Formula  Symmetry  Method  Formation energy [eV atom⁻¹]
ThV2O7  I4/mmm  r2SCAN meta-GGA  -2.92